DFT results

When the 193Ir nuclear gamma resonance (NGR) spectrum of Mg2IrAg2 (space group No. 139) is calculated with r²SCAN, the iridium isomer shift referenced to metallic iridium is -0.33 mm/s. We ran r²SCAN on the 193Ir nuclear gamma resonance (NGR) spectrum of Y4NiIr2 (space group No. 166) and found that its iridium isomer shift referenced to metallic iridium is 2.41 mm/s. When the 193Ir nuclear gamma resonance (NGR) spectrum of Sc4IrTe (space group No. 62) is calculated with r²SCAN, the iridium isomer shift referenced to metallic iridium is 2.59 mm/s. When the 193Ir nuclear gamma resonance (NGR) spectrum of Ti6IrSn2 (space group No. 189) is calculated with r²SCAN, the iridium isomer shift referenced to metallic iridium is 2.80 mm/s. When the 193Ir nuclear gamma resonance (NGR) spectrum of Ba5IrSb2 (space group No. 62) is calculated with r2SCAN+rVV10, the iridium isomer shift referenced to metallic iridium is 2.68 mm/s. When the 193Ir Mössbauer spectrum of La3IrAl3Si2 (space group P-62m) is calculated with r²SCAN, the iridium isomer shift referenced to metallic iridium is 0.72 mm/s. When the 193Ir nuclear gamma resonance (NGR) spectrum of AgIrF6 (space group No. 148) is calculated with r²SCAN, the iridium isomer shift referenced to metallic iridium is -0.76 mm/s. We ran r²SCAN on the 193Ir Mössbauer spectrum of SrIr3Zn2 (space group P6/mmm) and found that its iridium isomer shift referenced to metallic iridium is 0.46 mm/s.